| Formula | Space group | System | Functional | Remark | Result |
|---|---|---|---|---|---|
| aqueous reaction HF + H8F2O5Si5 (SMILES F[Si]1(F)O[SiH2]O[SiH2]O[SiH2]O[SiH2]O1) → SiF3(OSiH2OSiH2OSiH2OSiH2OH) | - | un-ionized molecules at 1 M in pure water, without explicit solvation | r2SCAN-D4/SMD//B3LYP-D4 | checked against only a few measurements; the continuum hydrates HF too weakly | Gibbs free energy change for the reaction at 25 °C 0.6 kJ mol⁻¹ |
| 180° polarization domain wall on (11-20) in wurtzite-structure Al0.583Y0.417N | - | armchair domain wall, single random-alloy snapshot (240 sites) | r2SCAN+rVV10 | - | mean Al bond length inside a domain 1.938 angstrom; mean Y bond length inside a domain 2.268 angstrom; mean bond distance around Al atoms at the domain wall 1.928 angstrom; mean bond distance around Y atoms at the domain wall 2.276 angstrom |
| gaseous Sn(OMe)2 | - | name: dimethoxotin | ωB97M-V without VV10//ωB97X-D3(BJ) | - | dipole moment 1.83 D |
| SiH2Cl2 adsorbed at the hydroxylated (111) facet of bixbyite-structured In2O3 bearing 3.4 bridging OH groups per nm² | - | undissociated, 0.56 molecules/nm² | rev-vdW-DF2//r2SCAN+rVV10 | not checked against measurements; a bond of the surface opens | E_slab+ads − E_slab − E_ads,free -1.39 eV |
| butanal adsorbed on Si(100)-(2×1), with one H on each dimer atom | - | undissociated, 0.85 molecules/nm² | HSE06-D3//r2SCAN+rVV10 | not checked against measurements; at best metastable, as a reacted form is lower in r2SCAN+rVV10 | E_slab+ads − E_slab − E_ads,free -0.40 eV |
| Al_i in amorphous ZrSiO4 | - | in the +3 charge state, mean over the most stable site of each cell | r2SCAN | this method missed its lab check; a learned potential made the glass | distance between Al and the closest atom 1.72 angstrom |
| dissociation of adsorbed Al(Me-amd)(C2H5)2 into adsorbed Al(C2H5)2 and adsorbed Me-amd on the Al/Sc-terminated (111) surface of Al3Sc | - | Me-amd: N,N'-dimethylacetamidinate | harmonic transition-state theory on RPBE//rev-vdW-DF2 | the reactant is unbound in this method, so this means little | log10(k_f/s⁻¹) at 200 °C 12.1; log10(k_f/s⁻¹) at 300 °C 12.3; log10(k_f/s⁻¹) at 400 °C 12.4 |
| orthorhombic In4NiCa | Cmcm | r2SCAN-relaxed structure, a < c < b | r2SCAN + SOC + Boltzmann transport with a constant relaxation time | the same calculation in r2SCAN missed its lab check on Hall coefficients for a constant mean free path | ordinary Hall coefficient for B ∥ a and ω_cτ ≪ 1 at 295 K (R_H < 0 for electrons) 0.059 ×10⁻¹⁰ m³/C; ordinary R_H (B ∥ b, B → 0, 295 K) 0.797 ×10⁻¹⁰ m³/C; low-field ordinary Hall coefficient R_H at 295 K for B ∥ c 2.49 ×10⁻¹⁰ m³/C; direction-averaged ordinary low-field Hall coefficient R_H at 295 K (negative for electrons) 1.11 ×10⁻¹⁰ m³/C |
| gas-phase reaction Rh(hfac)3 + H2 → RhH(hfac)2 + Hhfac | - | hfac: hexafluoroacetylacetonato | transition-state theory on ωB97M-V//PBE0-D3(BJ) | not checked against measurements; oxidative addition wasn't searched | log10 of the rate per molecule in s⁻¹ at a co-reactant partial pressure of 100 Pa and 200 °C -11.2; log10 of the rate per molecule in s⁻¹ at a co-reactant partial pressure of 100 Pa and 300 °C -8.2; log10 of the rate per molecule in s⁻¹ at a co-reactant partial pressure of 100 Pa and 400 °C -6.2 |
| F interstitial in an amorphous In-Zn mixed oxide (In:Zn = 1:1 by moles of metal) | - | site occupied as fluoride at defect charge -1, F lying 2.10 and 2.11 Å from two Zn cations and 2.29 Å from one In, electron chemical potential at the CBM, ½F2 reference state | HISS | a learned potential made the glass; not checked against measurements; one site in one model | formation energy in charge state -1 -2.91 eV |
| hydroxylated m-ZrO2(-111) slab carrying 4.5 bridging OH per nm² | - | tricarbonyl(trimethylenemethane)ruthenium adsorbed on a full inhibitor layer of aniline (bound by aniline + OH* → C6H6N* + H2O; 2.3 per nm²), less one molecule per cell,, 1.33 nm² supercell | optB88-vdW//r2SCAN+rVV10 | not checked against measurements | energy of molecular adsorption, with negative values meaning bound -1.10 eV |
| 4H-carborundum | - | C monovacancy adjacent to a P-on-C substitution, 4H polytype, charge +2, spin 1/2, on the quasi-cubic site of C and the quasi-cubic site of C, about C1 symmetry, nucleus: Si with 2 C at 1.87 Å, 1 P at 2.21 Å and 1 Si at 2.63 Å, 3.23 Å from the atom with the most spin | DD-PBE0 on HSE06 geometries | - | integrated spin magnetization in the atom's Voronoi volume 0.127 electrons |
| short-circuited TiN(111)/Al0.67Sc0.33N(0001)/TiN(111) capacitor with a wurtzite film and Ti-terminated electrodes | - | 8 cation planes thick, ordered alloy with zigzag chains of the rarer cation, rock-salt TiN strained to fit the film, abrupt single-domain model, with 1 N added for each outermost cation at its top interface, polarized toward the top interface | RPBE on r2SCAN+rVV10 geometries | the same calculation in HSE06 missed its lab check; the electrode is strained by up to 5.6% | Schottky barrier for electrons Φ_Bn (P away from the contact) 0.56 eV; electron Schottky barrier height with polarization pointing toward the interface 1.83 eV; hole SBH at the interface on the tail side of the polarization vector 2.47 eV; hole Schottky barrier height with polarization pointing toward the interface 1.20 eV |
| low-density a-InGaZnO4 (ρ = 4.75 g/cm³) | - | In atom (bonded to 5 O; 3.64 Å from the defect) at an O vacancy holding one H (charge +1; as H on metal; the missing O was bonded to 3 In; nearest metals In at 1.9 Å, In at 2.1 Å, In at 2.1 Å, Zn at 3.2 Å and Zn at 3.4 Å) | r2SCAN | such values missed their lab check, which had only other elements; a learned potential made the glass | ¹¹⁵In NMR quadrupolar coupling parameter C_Q 387 MHz; η_Q 0.49 |
| an adlayer of HCOO on Ru(10-15) | - | 1.35 nm² cell | rev-vdW-DF2 | a forced packing, past saturation | work function at an adsorbate density of 11.8 nm⁻² 7.06 eV; mean Bader charge per adsorbate at 11.8 per nm² -0.49 e |
| clean Ir(111) surface after uptake of 3.9 Cl atoms/nm² | - | 0.76 nm² surface cell | r2SCAN+rVV10 | - | initial-state mean Bader charge of the surface iridium atoms that go on to bond 1 added Cl -0.07 e; post-modification mean Bader charge of surface Ir bound to 1 added Cl 0.06 e; d_bb(Ir–Ir), mean over intact back bonds, before modification, surface Ir bonded to 1 added Cl 2.699 angstrom; post-modification average Ir–Ir back-bond distance (unbroken bonds) at surface Ir sites with 1 added Cl 2.705 angstrom |